DFT results

We ran revPBE+D3(BJ) on Al5PSbAs3 [Cm] (remark: doubtful: it includes the strain energy of another functional's geometry) and found that its energy of mixing from Al5PAs4 and Al5PSb4 in the Imm2 structure is 12.32 meV/atom.